Computed values

pair of neutral N and Cu atoms in vacuum, lowest state found, referenced to the free atoms / scalar-relativistic MP2 (remark: not checked against measurements) / pair interaction energy at an interatomic distance of 0.125 Å 9782.9 eV / pair interaction energy at an interatomic distance of 0.15 Å 7067.5 eV / pair interaction energy at an interatomic distance of 0.2 Å 4000.4 eV / pair interaction energy at an interatomic distance of 0.25 Å 2472.3 eV / pair interaction energy at an interatomic distance of 0.3 Å 1642.9 eV / pair interaction energy at an interatomic distance of 0.35 Å 1148.5 eV
electron-impact ion-pair formation from gas-phase SbHF giving SbH⁺ and F⁻ / PBE0-D3(BJ)//ωB97X-D3(BJ) (remark: not checked against measurements) / minimum energy thermochemically required for the reaction at 0 K 9.59 eV
bimolecular gas-phase exchange SiH<sub>3</sub>N(CH<sub>3</sub>)<sub>2</sub> + SiCl<sub>4</sub> → SiH<sub>2</sub>ClN(CH<sub>3</sub>)<sub>2</sub> + SiHCl<sub>3</sub> / ωB97X-D3(BJ) / entropy of reaction at 298 K and 1 bar 8.9 J/(mol K) / ZPE correction to ΔH<sub>rxn</sub> 4.0 kJ mol⁻¹
decomposition of surface-bound cyclo[C(C(C)(CH<sub>3</sub>))CHCHC(CH<sub>3</sub>)CHCH] to adsorbed cyclo[C(C(C)(CH<sub>3</sub>))CHCHC(CH<sub>2</sub>)CHCH] and adsorbed H over Ru(0001) / r2SCAN+rVV10//rev-vdW-DF2 (remark: not checked against measurements) / reaction energy for separately adsorbed reactants and products -0.40 eV
rock salt AlN with Dy on 33.3% of the cation sites, stress-free, one quasi-random Al32Dy16N48 cell / HSE06 on r2SCAN+rVV10 geometries (remark: this method missed its lab check; 4f levels left out) / computed VBM–CBM gap (counting any defect levels) 2.68 eV
2H-aluminum nitride, Cd<sub>Al</sub> defect, μ<sub>tot</sub>(q = 0) = 1 μB, μ<sub>tot</sub>(q = -1) = 0 μB / DD-r2SCAN / acceptor level (0/1-) above E<sub>v</sub> 1.47 eV / acceptor level (0/1-) below E<sub>c</sub> 5.17 eV
amorphous indium-zinc oxide (5:1 In:Zn), O vacancy (charge +1) / LAK on r2SCAN geometries (remark: not checked against measurements; a learned potential made the glass; such forms are almost never the stable ones; most sites may ionize in a larger cell) / standard deviation of the full EPR spectrum due to In, Ga and H hyperfine coupling, averaged over 10 sites 307.8 mT / minimum standard deviation of the full EPR spectrum due to In, Ga and H hyperfine coupling among 10 sites 170.8 mT / square root of the second central moment of the full In, Ga and H EPR hyperfine pattern, maximum over 10 sites 437.7 mT / 1σ variation in the total rms hyperfine broadening of the ESR spectrum by In, Ga and H nuclei over 10 sites 95.3 mT
interstitial S inside the layer in free-standing monolayer TiS3 / HSE (remark: the same atoms are lower as another defect; not checked against measurements) / binding energy of the free neutral atom to the sheet (positive if bound) 0.43 eV
C DB backed by three Si atoms near the interface of SiO<sub>2</sub> with the polar faces of 4H-SiC, interface model 2, 0.8 Å into the 4H-SiC from interface 2, the C face, (000-1), of 4H-SiC against SiO2, total charge 0, reaction: C• + H2 → C-H + H / HSE (remark: one path at one site in one model; this method missed its lab check) / barrier for the forward reaction 0.94 eV / energy of the transition state relative to the final state 0.76 eV / E<sub>FS</sub> − E<sub>IS</sub> 0.17 eV
gaseous RuF2⁻, quartet, anion of: ruthenium difluoride / ωB97X-D3(BJ) / Hirshfeld partial charge on ruthenium -0.11 e / partial charge per F atom (Hirshfeld) -0.45 e / Hirshfeld spin population on the Ru atom 2.77 / Hirshfeld spin population on each F atom 0.12
ZnEt2 adsorbed on amorphous Al2O3 with 7.2 OH per nm², coverage 0.45 per nm², reacted: split into ZnC2H5 (on O) and C2H5 (on Al), 1 Zn-C bond opened / ωB97M-V//r2SCAN+rVV10 (remark: not checked against measurements; one small patch, and a learned potential made the glass; the surface is metastable, as it has a lower form; other products may be lower) / reactive adsorption energy relative to the gas-phase molecule (negative = exothermic) -1.50 eV
*MoCl<sub>4</sub> → *MoCl<sub>3</sub> + *Cl on Mo(110) predosed with hydrogen to 10.7 atoms nm⁻², surface cell area 1.12 nm² / optB88-vdW//rev-vdW-DF2 (remark: the same calculation in rev-vdW-DF2 missed its lab check on clean surfaces' barriers) / saddle-point energy with respect to the gaseous reactant -4.04 eV / change in transition-state energy from the clean surface, with both energies relative to the gas 1.43 eV
hydroxylated monoclinic HfO<sub>2</sub>(001) slab carrying 7.6 bridging OH groups per square nanometer, band of the bend of OH bonded to two Hf (the 2nd highest in wavenumber of 3 such; 4 modes per cell) at the reacting site before the step O-H* + HfCl4 → O-HfCl3* + HCl, cell area 1.1 nm² / rev-vdW-DF2 (remark: not checked against measurements) / IR band intensity per simulation cell (electric field along the surface normal) 80 km/mol
am-InGaZnO<sub>4</sub>, In atom (bonded to 5 O; to 6 O without the defect; 2.45 Å from the defect) at an O vacancy (charge 0; the missing O was bonded to 3 In and 1 Ga; nearest metals In at 1.9 Å, In at 2.0 Å, In at 2.5 Å, Ga at 2.5 Å and Ga at 2.9 Å) / HSE06 on r2SCAN geometries (remark: such values missed their lab check, which had only other elements; a learned potential made the glass) / quadrupole coupling constant C_Q of ¹¹⁵In -150 MHz
the gas-phase dissociative electron attachment e⁻ + MeN=CH2 → CH2NCH2⁻ + H, parent molecule: N-methylmethanimine / PBE0-D3(BJ)//ωB97X-D3(BJ) (remark: not checked against measurements) / minimum energy thermochemically required for the reaction at 0 K 3.00 eV
gas-phase dissociative ionization e⁻ + Mo(NtBu)2Cl2 → Mo(NtBu)2Cl⁺ + Cl + 2 e⁻ / ωB97M-V//ωB97X-D3(BJ) (remark: not checked against measurements) / minimum energy thermochemically required for the reaction at 0 K 11.51 eV
otherwise clean Si<sub>0.25</sub>Ge<sub>0.75</sub>(001)-(2×1), reaction Cl* + H* → HCl(g) (recombinative desorption) at the two atoms of one dimer (Si-Cl and Si-H), 2.51 nm² surface cell / r2SCAN+rVV10 (remark: one random arrangement of the alloy) / zero-point correction to ΔE<sub>rxn</sub>, to the separated products -0.08 eV
rhodium silicide (RhSi) [Pnma, No. 62], (001) face, outer planes as cut: Rh/Si/Si/Rh at depths of 0.0/0.9/1.7/2.6 Å, axes: 5.6 × 3.1 × 6.4 Å / RPBE//rev-vdW-DF2 (remark: not checked against measurements) / surface energy per unit area 2.23 J/m²
BN [F-43m], interstitial Li, charge +1, no free-carrier scattering, 1e20 defects/cm³, 300 K, relaxation-time approximation / HSE06 (partly with r2SCAN force constants) + T-matrix and Boltzmann transport (remark: the same calculation in r2SCAN missed its lab check on dopants that give free carriers; the defect's scattering is probably a little low) / cut-off frequency below which phonon modes account for 50% of the lattice heat conduction 8.9 THz / cutoff phonon mean free path for 50% accumulation of κ<sub>lat</sub> 410 nm
nickel disilicide (NiSi<sub>2</sub>) [Fm-3m, No. 225], carbon atoms randomly occupying silicon lattice sites, 9% of Si sites, equivalent to 5.8 per 100 total lattice sites / r2SCAN on PBEsol geometries (remark: many defects may have changed form on relaxing) / Fermi-level DOS per atom 0.25 states/(eV atom)
Zr-substituted InGaZnO<sub>4</sub> (R3m, 25% of the Zn sublattice, 3.1×10²¹ cm⁻³), layered Ga/Zn ordering, periodically repeated neutral impurities, r2SCAN lattice of the pure host crystal, spin-orbit coupling not included / LAK on r2SCAN geometries (remark: not checked against measurements) / change in CBM energy due to doping, with the host atom cores as reference -0.082 eV / unfolded spectral weight of the conduction band minimum 95 % / proportion of the CBM wavefunction residing on Zr 1.5 %
pair of neutral N and Mg atoms in vacuum, pair potential normalized to the Coulomb repulsion of the bare nuclei, lowest electronic state obtained / scalar-relativistic r2SCAN (remark: not checked against measurements) / screening function at r = 1.3 Å 0.00711 / screening function at r = 1.4 Å 0.00424 / screening function at r = 1.5 Å 0.00206 / screening function at r = 1.6 Å 0.000610 / screening function at r = 1.8 Å -0.000764 / screening function at r = 2 Å -0.00157
Si<sub>2</sub>Cl<sub>6</sub> adsorption complex on Si<sub>0.5</sub>Ge<sub>0.5</sub>(100)-(2x1) at an chlorine coverage of one atom per dimer atom, non-dissociative adsorption, θ = 0.82 nm⁻² / ωB97M-V//r2SCAN+rVV10 (remark: not checked against measurements; one random arrangement of the alloy) / adsorption energy, defined as E(adsorbate/surface) − E(surface) − E(free adsorbate) -0.50 eV
gas-phase dissociative ionization e⁻ + ScEtCl2 → ScCl2 + C2H5⁺ + 2 e⁻ / ωB97M-V//ωB97X-D3(BJ) (remark: not checked against measurements; unsure, as CCSD(T) disagrees) / minimum energy thermochemically required for the reaction at 0 K 10.85 eV
zinc-doped Hf<sub>0.5</sub>Zr<sub>0.5</sub>O<sub>2</sub>, monoclinic P21/c polymorph, 3.12% cation-site substitution, 1.56% of O sites vacant as compensation, epitaxially strained to the (001) plane of the polar phase at 0% biaxial strain, in its own lowest-energy orientation, single Zr<sub>16</sub>Hf<sub>15</sub>ZnO<sub>63</sub> SQS / r²SCAN (remark: not checked against measurements) / short lattice constant of the pseudocubic cell 5.049 angstrom / pseudocubic lattice parameter b<sub>pc</sub>, with a<sub>pc</sub> ≤ b<sub>pc</sub> ≤ c<sub>pc</sub> 5.260 angstrom / longest pseudocubic lattice constant 5.298 angstrom
H-terminated Si(100)-(2×1) (one H per dimer atom), F atom (in C5H3F6O2; bonded to C; one of 6 alike) of reacted hexafluoroacetylacetone (enol) (turned into C5H3F6O2 (with H from the slab, on Si)), adsorbed at a surface density of 0.85 × 10¹⁴ per cm² / r2SCAN on r2SCAN+rVV10 geometries (remark: other products may be lower) / ground-state partial charge on F from Bader analysis -0.66 e / QTAIM charge of F in the presence of the core hole, including the hole's charge 0.08 e / screening electrons gained by the adsorbate with the core hole (Bader count, which overstates charge transfer) 0.06 / full span of initial-state F 1s XPS shifts within the set of like atoms (highest − lowest) 0.48 eV
pair of neutral Ti and Lu atoms in vacuum, lowest state found, positive when the dipole vector (− to +) points toward Lu / scalar-relativistic r2SCAN / electric dipole moment μ(r = 1.3 Å) -0.63 D / electric dipole moment μ(r = 1.4 Å) -0.56 D / electric dipole moment μ(r = 1.5 Å) -0.76 D / electric dipole moment μ(r = 1.6 Å) -0.58 D / electric dipole moment μ(r = 1.8 Å) -1.37 D / electric dipole moment μ(r = 2 Å) -1.46 D
the gas-phase reaction MoH2Cp2 + cyclo[OSiH2OSiH2OSiH2OSiH2] → MoH(OSiH2OSiH2OSiH2OSiH3)Cp2, second reactant: a molecular model of a siloxane ring of four Si; surface modeled: silica / PW6B95-D3(BJ)//ωB97X-D3(BJ) (remark: not checked against measurements; part of the path wasn't followed, so the barrier may be higher) / singlet TS enthalpy relative to isolated reactants (T = 298 K) 178.1 kJ mol⁻¹
polar orthorhombic (Pca21) HfO<sub>2</sub> with Y on 6.25% of the cation sites and F on 3.12% of the anion sites, stress-free cell, one SQS of composition Hf<sub>30</sub>Y<sub>2</sub>O<sub>62</sub>F<sub>2</sub>, uniform +P to -P reversal, polar ↔ spacer layers / GGA-PBEsol (remark: not checked against measurements) / energy difference between the reversed and initial states at fixed dopant positions 36.1 meV per formula unit / half of the polarisation reversal 2P_s along the c-axis 51.4 μC/cm²
pair of neutral Mn and Sr atoms in vacuum, lowest state found, referenced to the free atoms / scalar-relativistic Hartree-Fock (remark: not checked against measurements) / pair interaction energy at an interatomic distance of 0.6 Å 896.3 eV / pair interaction energy at an interatomic distance of 0.7 Å 531.3 eV / pair interaction energy at an interatomic distance of 0.8 Å 315.5 eV / pair interaction energy at an interatomic distance of 0.9 Å 191.3 eV / pair interaction energy at an interatomic distance of 1 Å 122.3 eV / pair interaction energy at an interatomic distance of 1.1 Å 80.23 eV
TiCl4 adsorbed on bare wurtzite ZnO(10-10), coverage 0.75 per nm², intact / r2SCAN+rVV10 (remark: at best metastable, as a reacted form is lower in r2SCAN+rVV10) / adsorbate charge state from Bader charge analysis (net charge, electron gain negative) -0.26 e / ΔE<sub>vac</sub> on adsorption 0.54 eV
the reaction CH3C* → CH2C* + H* on Si-terminated C49-TiSi2(021) (axes a < c < b) / RPBE//rev-vdW-DF2 / forward barrier E<sub>a</sub>,fwd, referenced to the adsorbed reactant 1.28 eV